{"formula": "Al4As3Sb", "sg": "Cm", "case": "(010) surface, 4.1 Å film", "xc": "r2SCAN meta-GGA", "electron affinity [eV]": 3.6}